r²SCAN+D3(BJ) predicts that a (100)-oriented Sn2InMg7 surface (space group No. 139) (t_film = 7.2 Å) has a work function of 3.95 eV.
r²SCAN+D3(BJ) predicts that a (110)-oriented GaAuZr surface (space group No. 62) (t_film = 6.9 Å) has a work function of 4.11 eV.
HISS predicts that the (100) surface of SrMgAg5 (space group I-4m2) (3.6 Å film) has a work function of 4.13 eV.
DFT (r2SCAN) gives a slab cut parallel to the (10-11) plane of Ni2PdCo2 (thickness: approx. 9 Å, indexing: ordered cell, substitution: Pt for outermost Pd) a work function of 4.77 eV.
hybrid DFT (HSE06) predicts that a (100)-oriented Sn2InAu8 surface (space group No. 12) (t_film = 22.1 Å) has a work function of 4.53 eV.
DFT (PBEsol) gives a (10-11)-oriented SnNi surface (space group No. 191) (t_film = 5.2 Å) a work function of 4.37 eV.
TASK gives the (110) surface of CoPt4Zn (space group P4/mmm) (7.7 Å film) a work function of 4.89 eV.
mBEEF predicts that a (100)-oriented GaCu2LaGe surface (space group No. 129) (t_film = 8.4 Å) has a work function of 4.05 eV.